DFT results

[HSE] cesium silver iron chloride(110) surface (Fm-3m), film 14.3 angstroms in thickness (remark: not the ground state): ionization energy = 7.1 eV
[r²SCAN] B5SbAs4(11-20) surface (R3m), film 3.4 angstroms in thickness: ionization energy = 5.5 eV